hexagonal cerium ruthenium boride (CeRu3B2) (space group P6/mmm)
functional: DFT-r2SCAN
Ce 5d partial density of states at the Fermi level per eV per Ce atom: 0.33
Ce 4f partial density of states at the Fermi level per eV per Ce atom: 0.90
Ru 4d partial density of states at the Fermi level per eV per Ru atom: 0.71
B 2p partial density of states at the Fermi level per eV per B atom: 0.17

La$_{3}$Zn$_{7}$Ga$_{4}$ (space group C2/m)
functional: DFT-r2SCAN
mean Bader atomic volume of lanthanum: 22.2 Å3
mean Bader atomic volume of zinc: 18.0 Å3
mean Bader atomic volume of gallium: 20.6 Å3